Simulation summary

1. one S atom on free-standing monolayer h-BN with a four-atom hole (one B and its three neighbours), at the transition state for passing through: HSE06-D3(BJ) on r2SCAN+rVV10 geometries (remark: bonds of the sheet break open) calculated Eg at Γ (68-atom periodic sheet) 4.53 eV